Crystal & Symmetry & Case & measured & Method & Remark & Result \\
\hline
Ir$_{3}$Se$_{4}$ & R$\bar{3}$m, rhombohedral & - & - & vdW-DF-cx & doubtful: it includes the strain energy of another functional's geometry & energy of formation 0.14 eV/atom \\
W3Mo2N5 & Cm & -1% biaxial strain in the (001) plane & - & PBEsol & - & volume 9.9 Å³/atom \\
GeBiS & C2/m, monoclinic & - & - & r2SCAN & - & density of states within about 0.2 eV of the Fermi level 0.146 states/eV per atom \\
ErCuGe & P63/mmc & - & - & r2SCAN-L & - & net moment 0.94 μB/atom \\
MgPd5 & R32 & - & - & PET-OMat-S (machine-learned potential) & - & volume 15.5 Å³/atom \\
ZrTiIr & Imma, orthorhombic & - & - & PET-MAD-S 1.6 (machine-learned potential) & without LO-TO splitting & top optical phonon 310 cm-1 \\
Ga6AlPSb6 & Imm2 & - & - & PET-OMAD-S (machine-learned potential) & - & energy of formation -0.15 eV/atom \\
CdPt$_{2}$Al & P4/mmm, tetragonal & with the lattice vectors of MgPt$_{2}$Al & - & SevenNet-l3i5 (machine-learned potential) & - & bulk modulus 209 GPa \\
LaErNi4Ga2 & P-6m2 & - & - & PBEsol & - & density of states within about 0.2 eV of the Fermi level 1.315 states/eV per atom; spin polarisation near the Fermi level -54.51 %; largest spin moment on one atom 2.578 μB \\
Co$_{2}$RhNi$_{2}$Al$_{5}$ & Amm2, orthorhombic & (010) in-plane biaxial strain of +1% & - & r2SCAN & - & energy relative to the unstrained cell 2.917 meV/atom; mean in-plane stress, positive in tension 3.813 GPa \\
ZrGe & P6$_{3}$/mmc, hexagonal & - & ZrGe (Pnma): band gap = 0 eV (metallic, no gap) & optB88-vdW & - & calculated band gap 0.00 eV \\
SnMg$_{7}$S$_{6}$Se$_{2}$ & P3m1, trigonal & - & - & r2SCAN & - & energy of formation -1.40 eV/atom \\
LaAgAuGa2 & P4/nmm & - & - & rVV10 & - & density of states within about 0.2 eV of the Fermi level 0.640 states/eV per atom; shear modulus (Hill average) 20.96 GPa; Young's modulus (Hill average) 57.57 GPa; elastic constant C11 109.3 GPa; elastic constant C12 44.09 GPa; elastic constant C13 72.03 GPa \\
stannite Ag$_{2}$ZnSiSe$_{4}$ & - & - & - & HSE06 & doubtful: it includes the strain energy of another functional's geometry & energy of formation -0.48 eV/atom \\
MoCo$_{5}$Si$_{4}$ & P4/mmm, tetragonal & - & - & r2SCAN & - & net moment 0.41 μB/atom \\
Ir$_{4}$Zn$_{3}$Sn & I4/mmm, tetragonal & - & - & r2SCAN & - & energy of formation -0.22 eV/atom \\
MgLa2Co2 & Cmmm & - & - & PBEsol & - & lattice constant a 3.927 Å; lattice constant b 14.39 Å; lattice constant c 4.038 Å; density 6.114 g/cm³; mean distance to the nearest neighbour 2.681 Å; shortest distance from Mg to its first shell of neighbours 3.057 Å \\
Hf2Nb2Ge3 & C2/m & - & - & PET-MAD-S 1.6 (machine-learned potential) & - & lowest optical phonon at the zone centre (negative if imaginary) 94.33 cm⁻¹ \\
MgPtNiIn & F$\bar{4}$3m, cubic & at a pressure of 6 GPa & - & PBEsol+DMFT & - & largest lasting moment of a d shell in the paramagnet 0.117 μB; largest instantaneous moment of a d shell 0.914 μB; mass enhancement of the quasiparticles 1.258 \\
Cu$_{2}$ZnSiSSe$_{3}$ & Cm, monoclinic & ordered Cm structure with 50% unlike-atom pairs & - & HSE06 & - & energy relative to the Cm order with 67% unlike pairs 0.485 meV/atom \\
CaHgGe & P6$_{3}$/mmc, hexagonal & - & - & r2SCAN & - & energy of formation -0.51 eV/atom \\
ScTaO$_{4}$ & Pnc2, orthorhombic & - & - & HSE06 & - & energy relative to the P2/c order 18.69 meV/atom \\
SnGe$_{8}$C$_{7}$ & P3m1, trigonal & - & - & rev-vdW-DF2 & - & volume 14.7 Å³/atom \\
HfVO$_{4}$ & C2/m, monoclinic & (001) in-plane biaxial strain of +2.4% & - & HSE06 & - & volume 13.3 Å³/atom \\
ordered Ba$_{0.5}$Sr$_{0.5}$FeO$_{3}$ & P4/mmm, tetragonal & sheared by +2.25% between the [001] and [100] axes & - & r2SCAN & - & net moment 0.78 μB/atom \\
As2SSe2 & C2/m & - & - & HSE06+D3(BJ) & - & calculated smallest direct gap 1.282 eV; hole mass (harmonic mean over directions) 0.427 m_e; median energy of the optical transitions 3.539 eV \\
Ba2Al2O5 & Immm & - & - & PBEsol & - & mean electron mass 0.50 m_e \\
KAlSe2 & I-42d & - & - & r2SCAN & - & mean electron mass 0.28 m_e \\
AlB4N5 & I-4 & -1.5% uniaxial strain along [001] & - & PBEsol & doubtful & mean electron mass 0.46 m_e \\
BaMgAg$_{2}$Nb$_{2}$O$_{8}$ & P$\bar{3}$, trigonal & with the lattice vectors of BaMgAg$_{2}$As$_{2}$O$_{8}$ & - & PBEsol & - & shear modulus (Hill average) 28.79 GPa; Young's modulus (Hill average) 79.92 GPa; elastic constant C11 186.1 GPa; elastic constant C12 144.7 GPa; elastic constant C13 74.57 GPa \\
Hf$_{3}$GeO & Cmcm, orthorhombic & under uniaxial strain of +2.4% in the [100] direction & - & optB88-vdW & - & density of states within about 0.2 eV of the Fermi level 0.349 states/eV per atom \\
Fe$_{4}$CoGa$_{2}$ & R$\bar{3}$m, rhombohedral & - & - & r2SCAN-L & doubtful: it includes the strain energy of another functional's geometry & energy of formation -0.11 eV/atom \\